Computed values

| Compound | Space group | Method | Electron band mass [m0] |
|---|---|---|---|
| Sr2ScSbO6 | R-3 | DFT (PBEsol) | 0.64 |